First-principles data

InLaPd2 [R-3m]
functional: vdW-DF-cx
density of states within about 0.2 eV of the Fermi energy: 0.541 states/eV per atom
mean carrier speed at the Fermi energy: 5.766 10⁵ m/s

Fe$_{4}$InTi [No. 216], +2.4% (111) biaxial strain
functional: WC
remark: doubtful
density of states within about 0.2 eV of the Fermi energy: 0.698 states/eV per atom
spin polarization ratio near the Fermi energy: 7.43 %
max. atomic spin moment m$_{s}$: 1.810 Bohr magnetons